Calculated properties

When InGa₂Al₂Sb₄As [Cm] is calculated with DFT (PBE), the enthalpy of mixing ΔH_mix from the Cm end members InGa₂Al₂Sb₅ and InGa₂Al₂As₅ is 17.15 meV atom⁻¹.